Computed values

According to ωB97X-D3(BJ), gaseous SiHMe(OEt)2 (name: diethoxy(methyl)silane (DEMS)) has a smallest H-Si-O angle of 104 degrees, a largest H-Si-O angle of 110 degrees and a O-Si-O angle of 112 degrees.